First-principles data

| Formula | Space group | System | Functional | Remark | Result |
|---|---|---|---|---|---|
| chlorine substituting for oxygen in amorphous InGaZnO4 with a low density of 4.75 g/cm³ | - | at an O site with original bond lengths of 1.95, 2.00 and 2.05 Å (Zn–O) and 2.06 Å (In–O) | r2SCAN | a learned potential made the glass; not checked against measurements; one site in one model; includes a lasting rearrangement of the glass | reaction energy for filling the oxygen vacancy with ½Cl2 (charge state 0 → +1, Fermi level at the CBM, negative if favorable) -2.22 eV; reaction energy for filling the oxygen vacancy with ½Cl2 (charge state +2 → +1, Fermi level at the CBM, negative if favorable) -2.19 eV |
| gas-phase reaction Co(dmp)3 → Co(dmp)2 + dmp | - | dmp: 3-dimethylaminopropyl | a collision-limit estimate on ωB97M(2)//PBE0-D3(BJ) | not checked against measurements; far from the other functionals; a ground state's spin is unsure | common logarithm of an upper bound on the high-pressure-limit rate constant in s⁻¹ at 200 °C 0.6; common logarithm of an upper bound on the high-pressure-limit rate constant in s⁻¹ at 300 °C 4.4; common logarithm of an upper bound on the high-pressure-limit rate constant in s⁻¹ at 400 °C 7.1 |
| methyl-functionalized amorphous SiO2 (model of SiOCH) with 2.8 Si-CH3/nm² and 1.4 OH/nm² | - | WCl5 adsorbed, supercell area of 1.45 nm² | transition-state theory on rev-vdW-DF2//r²SCAN+rVV10 | not checked against measurements; one patch of a glass that a learned potential made; the slab may have a lower form | Arrhenius parameter E_a of molecular desorption at 250 °C 0.64 eV; base-10 logarithm of the rate constant for desorption of the intact molecule in s⁻¹ at 150 °C 10.0; base-10 logarithm of the rate constant for desorption of the intact molecule in s⁻¹ at 250 °C 11.4; base-10 logarithm of the rate constant for desorption of the intact molecule in s⁻¹ at 350 °C 12.4; base-10 logarithm of the rate constant for desorption of the intact molecule in s⁻¹ at 450 °C 13.1 |
| Si–N bond-breaking reaction between HF2⁻ and a cluster mimicking silicon nitride (Si(NHSiH3)(OH)2-NHSiH3) under aqueous conditions | - | 3 additional explicit H₂O, etchant at 1 mol L⁻¹, associative reaction path | r²SCAN-D4/SMD//B3LYP-D4 | this method missed its lab check; ωB97M-V's Si-N barriers are far below those from measured etch rates | free energy of activation ΔG_act (25 °C, max. rise from reactants or any prior minimum) 48.5 kJ/mol; per-bond log10 TST rate (rate in s⁻¹) for 1 M etchant at T = 25 °C 4.3 |
| 4H-SiC | P63mc | interstitial F next to interstitial F, in its lowest form at each charge | HSE06 | not checked against measurements | Ω_rel at q = 0 16.8 Å³; biaxial strain coefficient of the formation energy, (001) plane, tensile strain positive, charge state q = 0 -528 meV/%; lowest slope of formation energy vs. tensile strain among defect orientations, uniaxial stress along [100], charge 0 -277 meV/%; strain sensitivity of the defect formation energy under [100] uniaxial tensile stress, signed maximum over orientations (q = 0) -84 meV/% |
| CoAl intermetallic | No. 221 | unsupported 0.4-nm-thick nanosheet with (110) faces, made, 2 ML thick | PBEsol | - | relaxed interlayer distance between layers 1 and 2 from the top 2.013 angstrom |
| non-crystalline In-Ga oxide of metal composition In:Ga = 3:1 | - | O atom (bonded to 1 In and 2 Ga; 2.83 Å from the defect) at an O vacancy holding one H (charge +1; as H on metal; the missing O was bonded to 2 In and 2 Ga; nearest metals Ga at 2.0 Å, In at 2.1 Å, Ga at 2.3 Å, In at 2.7 Å and Ga at 3.3 Å) | r2SCAN | not checked against measurements; a learned potential made the glass; without the cell's charged background, about 0.2 eV higher per unit of positive charge; with the core hole its sign may differ | initial-state O 1s core-level shift (CLS) from the mean O binding energy in the defect-free film 0.29 eV; initial-state contribution to the O 1s binding energy shift, referenced to the same atom with no defect present 0.11 eV |
| Si | No. 227 | substitutional In on the Si site at the interstitial-type Frank partial dislocation, Burgers vector 1/3⟨111⟩, line along ⟨110⟩, fault plane (111), core structure: 5/7 ring, with every atom fourfold, one defect per 15.4 Å of line | r2SCAN | - | nearest-neighbour distance of In in the bulk, charge state -1 2.51 angstrom; Löwdin atomic charge on In in the bulk (q = -1) -0.07 e |
| non-crystalline Ga-Zn oxide of metal composition Ga:Zn = 1:5 | - | O atom (neighbours Ga at 1.83 Å (which has 4 O), Zn at 1.91 Å (2 O), Zn at 1.95 Å (4 O); 3.79 Å from the defect) at an O vacancy holding one H (charge 0; as H on metal; the missing O was bonded to 4 Zn; nearest metals Zn at 1.7 Å, Zn at 2.1 Å, Zn at 2.2 Å, Zn at 2.7 Å and Ga at 3.2 Å) | r2SCAN | not checked against measurements; a learned potential made the glass; it may ionize in a larger cell; this form is never the stable one in HSE06 | isotropic component of the ¹⁷O hyperfine tensor -70.5 MHz; ¹⁷O hyperfine tensor eigenvalue closest to zero -65.1 MHz; intermediate-magnitude principal value of the ¹⁷O hyperfine tensor -65.5 MHz; ¹⁷O HFC tensor principal value of greatest magnitude -80.9 MHz |
| Al5Mo intermetallic | No. 167 | Al interstitial (Al_{i}) | LAK + defect scattering theory | not checked against measurements; a host atom left its site as it relaxed; may depend on the cell's size; another form has nearly the same energy; may not be converged with the cell's size | Tr(Δρ_0)/(3c) (c → 0) 22.6 μΩ cm per at.% |
| gaseous SbCl3(OH2) | - | name: aquatrichloroantimony | ωB97M-V without VV10//ωB97X-D3(BJ) | - | permanent dipole moment (PDM) 3.20 D |
| bare diamond(100), with symmetric dimers (2×1) | - | surface C atom (bonded to 4 C; 0.7 Å below the surface's top heavy atom; one of 16 alike) | PBEsol ΔSCF on r²SCAN+rVV10 geometries | - | E_B(C 1s) (E_vac = 0, calibrated to one experimental line) 291.00 eV; C 1s relative binding energy (substrate line set to zero) -0.06 eV |